Calculated properties

We ran r2SCAN meta-GGA on Hf2S [P63/mmc, hexagonal] (under biaxial strain of +1.5% in the (0001) plane, other dimensions fixed) and found that its computed band gap is 0.00 eV. We ran sX-LDA on CuAu-ordered CuInS2 [P-4m2] and found that its computed min. direct gap is 1.218 eV. Measurements on CuInS2 (chalcopyrite, I-42d) find a band gap of 1.5 eV (298 K). We ran r2SCAN+rVV10 on NiZnSb [F-43m, cubic] and found that its volume per atom is 16.7 A^3/atom. When NiC2N2SeS [Cm, monoclinic] is calculated with G0W0+BSE, the binding energy of the lowest Q = 0 exciton is 1.955 eV, the lowest dipole-allowed exciton energy is 4.032 eV and the n(589 nm) with excitonic effects is 2.153. When In2GaSb3 [P3m1, trigonal] is calculated with DFT (PBEsol) (remark: without LO-TO splitting), the highest phonon wavenumber at q = 0 (without LO–TO splitting) is 204 cm^-1. When PtRbO6Cl [P312, trigonal] (uniaxial strain ε = -0.5% along [0001]) is calculated with DFT (PBEsol), the computed min. direct gap is 1.732 eV. When ZnAu2AlBa [I-4m2, tetragonal] is calculated with DFT (PBEsol), the volume per atom is 22.3 A^3/atom. We ran PET-OMat-S (machine-learned potential) on Ca3Al2As4 [C2/c] and found that its formation energy per atom is -0.95 eV/atom. When MoTa2NbB4 [Amm2, orthorhombic] is calculated with r2SCAN meta-GGA, the electron-phonon coupling constant λ is 0.377 and the mean free path of electrons at room temperature is 8.880 nm. We ran MACE-MPA-0 (machine-learned potential) on RhFeZr2 [P4/mmm, tetragonal] and found that its VRH shear modulus G is 42.86 GPa, its Young's modulus (Voigt–Reuss–Hill average) is 116.7 GPa, its elastic constant C11 is 216.7 GPa, its elastic constant C12 is 103.2 GPa, its elastic constant C13 is 105.7 GPa and its elastic constant C33 is 202.7 GPa. We ran DD-r2SCANH on Ni2In-type SrF2 [P63/mmc, hexagonal] and found that its computed band gap is 11.04 eV. When InCu4Fe [F-43m, cubic] is calculated with r2SCAN meta-GGA (remark: not the ground state), the D(E) averaged from about 0.2 eV below to about 0.2 eV above E_F is 0.696 states/eV per atom, the near-E_F spin polarization is -43.08 %, the VRH shear modulus G is 45.13 GPa, the Young's modulus (Voigt–Reuss–Hill average) is 121.5 GPa, the elastic constant C11 is 183.2 GPa and the elastic constant C12 is 105.5 GPa. When ZrHf2Ca3O9 [Cmmm, orthorhombic] is calculated with HSE06+BSE, the binding energy of the lowest Q = 0 exciton is 0.512 eV and the n(589 nm) with excitonic effects is 2.123. When Hg5Se2Te3 [R3m] (-0.75% uniaxial strain along [1-100]) is calculated with HSE06 hybrid DFT, the volume per atom is 32.9 A^3/atom. When Zn2CuMgO4 [Pmm2, orthorhombic] is calculated with HSE06 hybrid DFT, the computed band gap is 2.70 eV. We ran DFT-LDA on CuCsFr2F6 [Fm-3m, cubic] (cell parameters taken from Fr2CsAgF6) and found that its magnetic moment is 0.20 μB per atom. When Ag4S3 [I41/amd, tetragonal] is calculated with DFT (PBEsol), the computed band gap is 0.00 eV. We ran rev-vdW-DF2 on SnNi5 [Cmmm, orthorhombic] and found that its volume per atom is 12.0 A^3/atom. We ran r2SCAN meta-GGA on Mo4GeC2Sb [P-6m2, hexagonal] and found that its D(E) averaged from about 0.2 eV below to about 0.2 eV above E_F is 0.520 states/eV per atom. We ran optB88-vdW on Mg3BN3 [P4/mmm, tetragonal] and found that its formation energy per atom is -1.19 eV/atom. When ZrRuFeSi [Imm2] is calculated with r2SCAN+rVV10, the volume per atom is 13.8 A^3/atom. When SnCdMgS3 [P3m1, trigonal] (under biaxial strain of +1% in the (11-20) plane, other dimensions fixed) is calculated with r2SCAN+D3(BJ), the strain energy per atom is 2.192 meV per atom and the average in-plane stress (tensile positive) is 1.672 GPa. When Pd7Co [Fm-3m, cubic] is calculated with HSE06 hybrid DFT (remark: doubtful), the magnetic moment is 0.61 μB per atom. We ran HSE06 hybrid DFT on Cu4SnSb [R-3m] (remark: without LO-TO splitting) and found that its highest phonon wavenumber at q = 0 (without LO–TO splitting) is 217 cm^-1. We ran rSCAN on Nb4Te5S3 [Cm] (remark: doubtful: it includes the strain energy of another functional's geometry) and found that its formation energy per atom is -0.74 eV/atom. We ran DFT (PBEsol) on ScBiS3 [P21/m, monoclinic] and found that its incompressibility is 34 GPa. When Cd3SSe2 [Cmc21, orthorhombic] (cell parameters taken from Hg3SSe2) is calculated with r2SCAN meta-GGA, the computed band gap is 1.20 eV. We ran HSE06 hybrid DFT on Co2RhNb [P4/mmm, tetragonal] and found that its computed band gap is 0.00 eV. We ran DFT (PBEsol) on SnPbZnMgS4 [P2/m, monoclinic] and found that its volume per atom is 20.6 A^3/atom. When SrHOI [P63mc, hexagonal] (under biaxial strain of -1% in the (0001) plane) is calculated with N12-SX, the computed min. direct gap is 4.664 eV. We ran MS0 on CuPd2Mg [Fm-3m, cubic] and found that its volume per atom is 14.0 A^3/atom. When TiMnF6 [P-1, triclinic] is calculated with HISS, the computed band gap is 4.94 eV.